First-principles data

- Cu$_{2}$CdGeTe$_{3}$S(001) surface (#8): r2SCAN+rVV10 (remark: may be polar) γ$_{surf}$ 0.79 J/m2
- popovite (Cu$_{5}$O$_{2}$(AsO$_{4}$)$_{2}$): r2SCAN, with a whole hole full-core-hole (FCH) O 1s photoabsorption cross section at the lowest-energy peak 0.773 Mb, photon energy of the first O K-edge NEXAFS peak (FCH) 532.45 eV, O K-edge E$_{0}$ (first inflection, FCH) 528.9 eV, photon energy of the most intense O 1s NEXAFS resonance with a full core hole 535.9 eV
- Re$_{3}$Fe$_{13}$ (#38): r2SCAN magnetization M 1.99 Bohr magnetons per atom
- Cu$_{2}$GaAlS$_{4}$ (#82): BSE on r2SCAN S K-edge XLD 0.02 Mb, energy of the first S K-edge peak below the conduction band minimum (BSE) -2.2 eV
- Ba3Ga3Si (Imm2): r2SCAN (remark: the magnetic order is undecided) magnetization M 0.05 Bohr magnetons per atom
- HgCd2Se3 (Imm2): G0W0 with spin-orbit coupling theoretical bandgap 0.84 eV
- DyGa$_{3}$ (#221): r2SCAN shear elastic modulus 43 GPa, elastic modulus 108 GPa
- Sc$_{12}$Co$_{6}$Sn (#204): r2SCAN shear elastic modulus 44 GPa, elastic modulus 112 GPa
- defect chalcopyrite cadmium gallium telluride: DD-RSH-CAM with spin-orbit coupling theoretical minimum direct energy gap less the fundamental gap with the dielectric-dependent range-separated hybrid DD-RSH-CAM 0.07 eV
- C14 Laves phase LuRe$_{2}$: r2SCAN mass per unit volume 16.90 g/cc, ΔE vs. competing phases -198 meV atom⁻¹, cohesive energy (E$_{coh}$) 6.69 eV per atom, electronic density of states at the Fermi level N(E$_{F}$) 0.67 per eV per atom
- Ta$_{5}$Sb$_{4}$ (#87): r2SCAN width of the energy window where the principal components of Re ε differ in sign 0.00 eV, chroma C* 4, CIELAB lightness 75.2, a* value 1, colour coordinate b* 4, smallest principal plasma frequency ħω_p 2.76 eV
- K2Sr2Si2O7 (P-31m), (10-10) surface: r2SCAN γ$_{surf}$ 0.76 J/m2
- Cd$_{2}$ZnSe$_{3}$ (#44): AMSET without the carriers' screening of phonons (r2SCAN's bands fitted to HSE06's, with spin-orbit coupling) AMSET electron drift mobility at T = 600 K 157 cm²/Vs, AMSET power factor at 600 K and optimal electron doping 4.1 μW/(cm K²), n-type Seebeck coefficient S (10¹⁹ cm⁻³, 600 K, AMSET) -145 uV/K, maximum figure of merit zT under electron doping at 600 K using an assumed lattice thermal conductivity 0.20, AMSET electron mobility along the second-best axis at 600 K 158 cm²/Vs, polar optical phonon scattering rate of electrons in the pure crystal at 600 K 80.4 per ps
- CuAl$_{5}$Te$_{8}$ (#111): r2SCAN+rVV10 LTC in the direction of easiest heat flow at 300 K from the phonon Boltzmann equation at the r2SCAN level 5.86 W/mK
- SmAgO$_{2}$ (#166): HSEsol static ε$_{r}$ 9.9
- Sc2Ni2Zn (P4/m), (130) surface, no spin: r2SCAN γ$_{surf}$ 1.54 J/m2
- AgFeMo$_{2}$O$_{8}$ (#13): r2SCAN+U maximum on-site magnetic moment 3.92 μB, saturation magnetisation μ_0M_s 0.00 T, FM stabilisation energy against the most favourable competing order -3 meV per magnetic atom
- ZrCr$_{2}$ (#63): r2SCAN compression modulus 81 GPa [expt.: ZrCr2 (C15, Fd-3m): bulk modulus = 162 GPa]
- Ga$_{3}$SiCN$_{3}$(010) surface (#6): r2SCAN (remark: may be polar) γ$_{surf}$ 2.38 J/m2
- Ni$_{5}$O$_{6}$(10$\bar{1}$) surface (#12): r2SCAN ionization potential 5.28 eV
- Sc$_{5}$As$_{2}$ (#15): r2SCAN mass per unit volume 4.15 g/cc, ΔE vs. competing phases 37 meV atom⁻¹, cohesive energy (E$_{coh}$) 4.60 eV per atom, electronic density of states at the Fermi level N(E$_{F}$) 0.80 per eV per atom
- Nb$_{3}$Mo (#225): phonons alone in PBEsol, at 300 K electron mean free path λ (300 K) 5.7 nm
- L12 Zr$_{3}$In(111) surface: r2SCAN+rVV10 γ$_{surf}$ 1.88 J/m2
- Ir3Si (I4/mcm), (101) surface: PBEsol γ$_{surf}$ 2.64 J/m2
- SrPdAs (P63/mmc): r2SCAN mass per unit volume 6.28 g/cc, ΔE vs. competing phases -47 meV atom⁻¹, cohesive energy (E$_{coh}$) 4.00 eV per atom, electronic density of states at the Fermi level N(E$_{F}$) 0.60 per eV per atom
- CuMn4GaS8 (F-43m): r2SCAN shear elastic modulus 27 GPa, elastic modulus 72 GPa
- ZnSiAsP (Cc), temperature: 300, mass of: P, mass: 74.9: Boltzmann equation in r2SCAN, with P's mass set to 74.9 relative coherence contribution to the lattice thermal conductivity at 300 K (BTE, r2SCAN, one element's mass changed) 0.50 %, four-phonon contribution to the total scattering rate of heat-carrying phonons at 300 K with one element's mass modified (BTE, r2SCAN) 7.9 %, phonon MFP at 50% κ$_{L}$ accumulation at 300 K from the r2SCAN BTE with the atomic mass of one element modified 263.1 nm, κ$_{L}$ along a at 300 K (BTE, r2SCAN, one element's mass modified) 24.03 W/mK, phonon thermal conductivity along the b axis at T = 300 K from r²SCAN Boltzmann transport calculations with the mass of one atomic species modified 23.63 W/mK, κ$_{ph}$ ∥ c (300 K, phonon BTE, DFT-r2SCAN, modified mass for one element) 24.46 W/mK
- YMg$_{3}$Ga$_{2}$ (#71): r2SCAN mass per unit volume 3.84 g/cc, ΔE vs. competing phases 41 meV atom⁻¹, cohesive energy (E$_{coh}$) 2.83 eV per atom, electronic density of states at the Fermi level N(E$_{F}$) 0.38 per eV per atom
- stannite-type Cu$_{2}$CdGeTe$_{4}$, temperature: 300: Boltzmann equation in r2SCAN avg. lattice thermal conductivity (LTC) at 300 K with the r2SCAN meta-GGA 5.31 W/mK, worst-direction phonon thermal conductivity k$_{ph}$ at 300 K (Boltzmann transport, r2SCAN) 4.60 W/mK, ratio of κ$_{L}$ in the most conductive direction to that in the least conductive at 300 K (Boltzmann transport, r²SCAN) 1.23, average relative linewidth ⟨Γ/ω⟩ at 300 K from the r2SCAN phonon Boltzmann equation 1.60 %, fractional contribution of intermode tunnelling to κ$_{ph}$ at T = 300 K from the phonon Boltzmann equation in r2SCAN 1.48 %
- Cu$_{2}$ZnIn$_{2}$S$_{5}$ (#8): MPB, on r2SCAN with the gap of HSE06 minimum waveguide pitch (two guides, λ = 1310 nm) 1215 nm
- Mg4ZnSe5 (R3m): phonons at Γ and the response to a field (r2SCAN) static dielectric constant used in AMSET 7.3, effective polar phonon energy 38 meV
- Th$_{2}$(CN$_{2}$)N$_{2}$ (#164): r2SCAN mass per unit volume 7.69 g/cc, ΔE vs. competing phases -161 meV atom⁻¹, cohesive energy (E$_{coh}$) 6.98 eV per atom